Simulation summary

formula & system & theory & remark & result \\
\hline
N penetration TS at ScSi(010) (Sc-terminated) & axes c < a < b, 1.7 N atoms/nm², between its most stable site up to 2.15 Å deep and that 2.15 to 4.3 Å deep & rev-vdW-DF2 & - & lower transverse-mode frequency of nitrogen in the rigid-lattice approximation 408 cm^-1; frozen-host vibration frequency of the nitrogen atom for the harder of its two modes transverse to the path 558 cm^-1 \\
Nb(110) with subsurface interstitial N & 1.6 N nm⁻², minimum-energy site for 2.15 Å ≤ depth ≤ 4.3 Å & rev-vdW-DF2 & - & ν$_{min}$(N) (lowest of 3 modes, fixed host) 459 cm^-1; N vib. freq. (fixed host, 2nd highest of 3 modes) 472 cm^-1; highest of the three vibrational frequencies of N (host atoms fixed) 701 cm^-1 \\
TS for inward diffusion of N into FM Co(0001) & most weakly bound N adatom at a coverage of 4.2 atoms/nm² (2 per cell), the rest remaining adsorbed, between its most stable surface site and its most stable subsurface site within 2.15 Å of the surface & rev-vdW-DF2 & - & lower transverse-mode frequency of nitrogen in the rigid-lattice approximation 743 cm^-1; frozen-host vibration frequency of the nitrogen atom for the harder of its two modes transverse to the path 810 cm^-1 \\
an extra N atom in amorphous Ta50C25N25 & in one cell, at the most stable site, with nearby atoms Ta 2.02, Ta 2.06, Ta 2.12, Ta 2.27, Ta 2.58 Å away & r2SCAN & a most stable site has a host atom moved to another place, and a lower one may have been missed; a learned potential made the glass & nitrogen vibrational wavenumber in the fixed host (lowest of three modes) 372 cm^-1; intermediate of the three vibrational eigenfrequencies of the N atom in a static host 492 cm^-1; highest of the three N vibrational frequencies with host atoms fixed 718 cm^-1 \\